formula & space group & case & theory & result \\
\hline
Ga2Al2N3P & P3m1 & - & DFT-PBE & C33 278.9 GPa; C44 66.66 GPa \\
PtNiAl2 & I4/mmm & (100) surface, 6.2 Å film & DFT-PBEsol & work function φ 4.87 eV \\